The reaction H2S(g) → S(surface) + H2(g) on 4H-SiC(11-20), clean before adsorbing 3.7 S nm⁻² (A = 1.07 nm² per surface cell) was studied in (RPA+rSE)@PBEsol//r2SCAN+rVV10 (remark: r2SCAN+rVV10 missed its lab check on metals), where its ΔEr averaged over coverage from 0 to this value equals -1.58 eV.
Within r2SCAN+rVV10, the reaction H(surface) + HCl(g) → Cl(surface) + H2(g) on Ge(110), with one H on each top Ge atom, after replacing 2.2 H per nm² by Cl (1.36 nm² cell) (remark: this method missed its lab check on metals) is found to have a ΔEr averaged over coverage from 0 to this value of -0.73 eV and a coverage-averaged reaction energy, 0.7 nm⁻² → this coverage of -0.72 eV.
The reaction OH(surface) + HBr(g) → Br(surface) + H2O(g) on GaN(0001), with OH on three in four of the top Ga atoms and H2O on the rest, after replacing 2.9 OH per nm² by Br (1.05 nm² cell) was studied in HSE06//r2SCAN+rVV10 (remark: not checked against measurements; a rebuilt layer, which a real surface needn't reach; the polar slab has an unscreened field; the starting surface has a lower form), where its ΔEr averaged over coverage from 0 to this value equals -0.72 eV and its coverage-averaged reaction energy, 1.0 nm⁻² → this coverage equals -0.73 eV.
Within RPBE//r2SCAN+rVV10, the reaction O(surface) + F2(g) → 2 F(surface) + 1/2 O2(g) on initially bare tetragonal SrTiO3(001), TiO2-ended, after replacing 0.8 O per nm² by 2 F each (1.21 nm² cell) (remark: not checked against measurements) is found to have a ΔEr averaged over coverage from 0 to this value of -5.21 eV.